{"formula": "beta-silicon carbide", "case": "point defect Re_Si", "xc": "G0W0 from r²SCAN + r²SCAN relaxation energies", "remark": "spin-orbit coupling matters here, and is left out; less sure for a partly filled d or f shell; a charge may not be stable; an unsure finite-size correction; not converged with the cell's size; not checked against measurements", "(2+/3+) level relative to the valence band maximum [eV]": -0.02}
{"formula": "ScAl7N8", "sg": "Cm", "case": "interstitial Co, an ordered alloy", "xc": "r²SCAN with HSE06 band edges", "remark": "a lower state may be missing; less sure for a partly filled d or f shell; an unsure finite-size correction; the host's gap may be too narrow", "(2+/3+) level relative to the valence band maximum [eV]": 1.34, "(2+/3+) level's depth below the conduction band minimum [eV]": 4.01}
{"formula": "diamond cubic silicon", "case": "point defect Re_i, spin magnetic moments of 1 and 2 μB in charge states 0 and -1, respectively", "experiment": "Si (Fd-3m): defect level below the conduction band = 0.07 eV (for Re, acceptor, interstitial, DLTS), defect level below the conduction band = 0.07 eV (for Re, acceptor, probably interstitial)", "xc": "HISS", "remark": "the spin is unsure; this method missed its lab check", "(−/0) level relative to the valence band maximum [eV]": 1.36, "(−/0) level's depth below the conduction band minimum [eV]": 0.06}
{"formula": "O on N's site beside a vacancy of N in free-standing monolayer h-BN", "xc": "r²SCAN+rVV10 with spin–orbit coupling", "remark": "such values missed their lab check", "(+/2+) level relative to the valence band maximum [eV]": -0.52, "vacuum-referenced (+2/+1) charge transition level [eV]": -6.56, "(0/+) level relative to the valence band maximum [eV]": 0.76, "vacuum-referenced (+1/0) charge transition level [eV]": -5.29, "(−/0) level relative to the valence band maximum [eV]": 3.79, "vacuum-referenced (0/-1) charge transition level [eV]": -2.26}
{"formula": "cubic Y2O3", "sg": "Ia-3", "case": "Si on Y's site next to interstitial H, in its lowest form at each charge", "xc": "r²SCAN", "remark": "its two charges lie on unlike sites or axes; not checked against measurements", "(0/2+) level relative to the valence band maximum [eV]": 2.79, "d(E_T − E_V)/dp, +2/0 level [meV/GPa]": 32, "d[E_C − ε(+2/0)]/dP [meV/GPa]": -5}
{"formula": "fluorite calcium fluoride", "case": "point defect O_i", "xc": "DD-RSH-CAM", "remark": "a lower state may be missing; the carriers may be the host's own; a charge may not be stable; the host's gap may be too wide; this method missed its lab check", "(+/2+) level relative to the valence band maximum [eV]": 3.14, "(+/2+) level's depth below the conduction band minimum [eV]": 10.20, "(0/+) level relative to the valence band maximum [eV]": 3.98, "(0/+) level's depth below the conduction band minimum [eV]": 9.37}
{"formula": "alpha-aluminum oxide", "sg": "#167", "case": "point defect Au_i", "xc": "HSE06", "remark": "a lower state may be missing; spin-orbit coupling matters here, and is left out; the carriers may be the host's own; less sure for a partly filled d or f shell; the host's gap may be too narrow; the guest may have taken a host atom's site; this method missed its lab check", "(3+/4+) level relative to the valence band maximum [eV]": 1.20, "(3+/4+) level's depth below the conduction band minimum [eV]": 6.91, "(2+/3+) level relative to the valence band maximum [eV]": 2.22, "(2+/3+) level's depth below the conduction band minimum [eV]": 5.89, "(+/2+) level relative to the valence band maximum [eV]": 2.89, "(+/2+) level's depth below the conduction band minimum [eV]": 5.22}
{"formula": "α-gallium(III) oxide", "sg": "#167", "case": "point defect As_i", "xc": "DD-RSH-CAM", "remark": "a lower state may be missing; the host's gap may be too wide; this method missed its lab check", "(+/3+) level relative to the valence band maximum [eV]": 4.44, "(+/3+) level's depth below the conduction band minimum [eV]": 1.46}
{"formula": "cuprite (copper(I) oxide)", "case": "point defect Ru_Cu", "xc": "r²SCAN with HSE06 band edges", "remark": "spin-orbit coupling matters here, and is left out; less sure for a partly filled d or f shell", "(0/+) level relative to the valence band maximum [eV]": 1.00, "(0/+) level's depth below the conduction band minimum [eV]": 1.03, "(−/0) level relative to the valence band maximum [eV]": 1.74, "(−/0) level's depth below the conduction band minimum [eV]": 0.29}
{"formula": "hexagonal La2O3", "sg": "P-3m1", "case": "N on O's site next to a vacancy of O, in its lowest form at each charge", "xc": "r²SCAN", "remark": "not checked against measurements", "(−/0) level relative to the valence band maximum [eV]": 3.67, "d(E_T − E_V)/dp, 0/-1 level [meV/GPa]": 22, "d[E_C − ε(0/-1)]/dP [meV/GPa]": -20}
{"formula": "β-silicon nitride", "case": "point defect Sb_N, N site surrounded by 3 Si atoms averaging 1.74 Å away, m_tot(q = +4) = 0 μB, m_tot(q = +3) = 1 μB", "xc": "r²SCAN", "remark": "it has rearranged away from the named sites; an unsure charge correction; one charge would lose its carrier to a band; this method missed its lab check", "(3+/4+) level relative to the valence band maximum [eV]": -0.52, "(3+/4+) level's depth below the conduction band minimum [eV]": 5.51}
{"formula": "monoclinic HfO2", "sg": "P21/c", "case": "As on Hf's site, net spin 1 μB at charge 0 and 0 μB at charge -1", "xc": "DD-r²SCAN", "remark": "one charge is never the lowest (negative U)", "(−/0) level relative to the valence band maximum [eV]": 2.30, "(−/0) level's depth below the conduction band minimum [eV]": 4.28}